compound & symmetry & functional & volume per atom [Å³ per atom] \\
\hline
hexagonal TiW₂N₃ & P-6m2 & MACE-MPA-0 (machine-learned potential) & 9.9 \\